Simulation summary

compound & space group & method & largest local spin magnetic moment μ_spin [μB] \\
\hline
Cr1 Na1 O2 & C2/m & DFT-PBE & 2.733 \\